DFT (r2SCAN) predicts that Ga2SiSe in I-42d has a lattice thermal conductivity in its best direction at 300 K by the Boltzmann equation in r2SCAN of 11.76 W/(m K).
DFT (r2SCAN) predicts that AgCuCdSnS₄ in I-4 (temperature: 300) has a lattice thermal conductivity in its best direction at 300 K by the Boltzmann equation in r2SCAN of 2.17 W/(m K), a mean lattice thermal conductivity with one isotope of each element at 300 K by the Boltzmann equation in r2SCAN of 2.09 W/(m K), a share of the heat-carrying phonons' scattering that is by four-phonon collisions at 300 K by the Boltzmann equation in r2SCAN of 29.1 %, a free path beyond which half of the heat is carried at 300 K by the Boltzmann equation in r2SCAN of 57.3 nm, a lattice thermal conductivity along a at 300 K by the Boltzmann equation in r2SCAN of 2.17 W/(m K) and a lattice thermal conductivity along b at 300 K by the Boltzmann equation in r2SCAN of 2.17 W/(m K).